First-principles data

ordered Cs₀.₅Na₀.₅ZnP (No. 99) | r²SCAN | atomic volume: 24.4 Å³ per atom
SrGa₂ (No. 191), +4.5% [1-100] uniaxial strain, lateral dimensions fixed | MACE-MPA-0 (machine-learned potential) | lowest zone-center optical phonon frequency (negative if imaginary): 79.37 cm-1
AgAuZnSiS₄ (No. 82), +1% (001) biaxial strain | optB88-vdW | electron band mass: 0.17 m_e
Ti₄PtGa (No. 97) | PBEsol+DMFT | largest long-lived d-shell local moment in the paramagnetic state: 0.233 Bohr magnetons | max. instantaneous d moment: 1.659 Bohr magnetons | QP mass enhancement: 1.230